{"compound": "ordered In0.25Al0.75P", "space_group": "P-43m", "system": "Li_i, an ordered alloy", "method": "DFT-r2SCAN", "QTAIM charge of the Li atom with the defect in the +1 charge state [e]": 0.86}
{"compound": "LiF(100)", "system": "top Li atom (originally bonded to 5 F) carrying 1 PEt3, 1.18 nm² cell", "method": "r²SCAN+rVV10", "Bader partial charge on the lithium atom [e]": 0.91, "summed ligand Bader charge [e]": 0.02, "displacement of the Li atom toward the vacuum [angstrom]": 0.16, "shortest Li–surface bond length [angstrom]": 2.01, "number of bonds anchoring the lithium atom to the surface that remain": 5}